Calculated properties

scalar-relativistic r2SCAN predicts that an isolated pair of neutral Ag and Re atoms (lowest electronic state found, head-on collision, by centre-of-mass energy) (remark: not checked against measurements; lacks spin-orbit coupling, which matters here) has a distance of closest approach (at 1 eV) of 2.065 Å, a distance of closest approach (at 3 eV) of 1.941 Å, a distance of closest approach (at 10 eV) of 1.727 Å, a distance of closest approach (at 30 eV) of 1.478 Å and a distance of closest approach (at 100 eV) of 1.202 Å.
scalar-relativistic LDA predicts that an isolated pair of neutral Au and Hg atoms (lowest electronic state found, head-on collision, by centre-of-mass energy) (remark: not checked against measurements) has a distance of closest approach (at 1 eV) of 2.103 Å, a distance of closest approach (at 3 eV) of 1.993 Å, a distance of closest approach (at 10 eV) of 1.802 Å, a distance of closest approach (at 30 eV) of 1.580 Å, a distance of closest approach (at 100 eV) of 1.305 Å and a distance of closest approach (at 300 eV) of 1.050 Å.
scalar-relativistic LDA predicts that the Ga–Ag pair (neutral atoms, isolated) (head-on approach along the lowest potential curve found, at the stated c.m. energy) (remark: not checked against measurements) has a distance of closest approach (at 1 eV) of 1.803 Å, a distance of closest approach (at 3 eV) of 1.718 Å, a distance of closest approach (at 10 eV) of 1.553 Å, a distance of closest approach (at 30 eV) of 1.349 Å, a distance of closest approach (at 100 eV) of 1.101 Å and a distance of closest approach (at 300 eV) of 0.864 Å.
scalar-relativistic MP2 gives the Mo + Mo system (two neutral atoms in free space) (head-on approach along the lowest potential curve found, at the stated c.m. energy) (remark: not checked against measurements; less sure, as one determinant describes the pair poorly) a distance of closest approach (at 100 eV) of 1.105 Å and a distance of closest approach (at 300 eV) of 0.901 Å.
scalar-relativistic PBE0 gives the C–Ba pair (neutral atoms, isolated) (head-on approach along the lowest potential curve found, at the stated c.m. energy) (remark: not checked against measurements) a distance of closest approach (at 1 eV) of 1.592 Å, a distance of closest approach (at 3 eV) of 1.507 Å, a distance of closest approach (at 10 eV) of 1.344 Å, a distance of closest approach (at 30 eV) of 1.147 Å, a distance of closest approach (at 100 eV) of 0.899 Å and a distance of closest approach (at 300 eV) of 0.658 Å.
scalar-relativistic PBE0 predicts that the Be–Ba pair (neutral atoms, isolated) (head-on approach along the lowest potential curve found, at the stated c.m. energy) (remark: not checked against measurements) has a distance of closest approach (at 1 eV) of 2.180 Å, a distance of closest approach (at 3 eV) of 1.875 Å, a distance of closest approach (at 10 eV) of 1.491 Å, a distance of closest approach (at 30 eV) of 1.185 Å, a distance of closest approach (at 100 eV) of 0.857 Å and a distance of closest approach (at 300 eV) of 0.605 Å.
scalar-relativistic Hartree-Fock predicts that an isolated pair of neutral Si and Ga atoms (lowest electronic state found, head-on collision, by centre-of-mass energy) (remark: not checked against measurements) has a distance of closest approach (at 1000 eV) of 0.4732 Å and a distance of closest approach (at 3000 eV) of 0.3154 Å.
scalar-relativistic r2SCAN gives the Cr–Y pair (neutral atoms, isolated) (head-on approach along the lowest potential curve found, at the stated c.m. energy) (remark: not checked against measurements) a distance of closest approach (at 1000 eV) of 0.578 Å and a distance of closest approach (at 3000 eV) of 0.3987 Å.